| Crystal | System | Functional | Remark | Result |
|---|---|---|---|---|
| non-crystalline Al2O3 carrying 7.2 OH per nm² of surface | surface O atom (bonded to H and 2 Al; donating an H bond to O; 2.5 Å below the adsorbate-free surface's top heavy atom) beside reacted AlMe3 (split into C2H6Al (on O) and CH3 (on Al)), coverage = 0.90/nm2 | r²SCAN ΔSCF on r²SCAN+rVV10 geometries | its lab check passed, but had no case like this; one small patch, and a learned potential made the glass; the surface is metastable, as it has a lower form; other products may be lower | O 1s core-level binding energy (CLBE, from the surface's pre-adsorption vacuum level, aligned to one measured peak) 538.19 eV; ΔE_B(O 1s) relative to the substrate line 2.16 eV; initial-state part of BE(O 1s) − BE(substrate O 1s) 1.56 eV; ΔBE_final(O 1s) vs. substrate peak 0.60 eV |
| non-crystalline SiO2 carrying 4.1 OH per nm² of surface | surface O atom (bonded to Si, and to B of the adsorbate; 2.3 Å below the adsorbate-free surface's top heavy atom) beside reacted BF3 (split into BF2 (on O) and F (on Si)), coverage = 0.69/nm2 | PBEsol ΔSCF on r²SCAN+rVV10 geometries | its lab check passed, but had no case like this; one small patch, and a learned potential made the glass; the surface is metastable, as it has a lower form; other products may be lower | O 1s core-level binding energy (CLBE, from the surface's pre-adsorption vacuum level, aligned to one measured peak) 538.67 eV; ΔE_B(O 1s) relative to the substrate line 0.51 eV |
| non-crystalline HfO2 carrying 6.7 OH per nm² of surface | O atom (bonded to C and Si, and to Hf of the surface; one of 2 alike) of intact adsorbed Si(OEt)4, coverage = 0.84/nm2 | HSE06 ΔSCF on r²SCAN+rVV10 geometries | its lab check passed, but had no case like this; one small patch, and a learned potential made the glass; a bond of the surface opens | O 1s core-level binding energy (CLBE, from the surface's pre-adsorption vacuum level, aligned to one measured peak) 537.29 eV; ΔE_B(O 1s) relative to the substrate line 2.94 eV |